Simulation summary

Calculations on Zn2SiGeAs4 (space group I-4) with DFT-PBEsol yield a mh* (harmonic average over directions) of 0.106 m_0, a Hill-averaged shear modulus GH of 42.20 GPa, a Young's modulus E in the Hill approximation of 105.8 GPa, a highest zone-center phonon frequency of the computed cell of 378.7 1/cm, a Poisson's ratio νH in the Hill approximation of 0.254 and a polycrystalline longitudinal sound velocity of 5.031 km s⁻¹.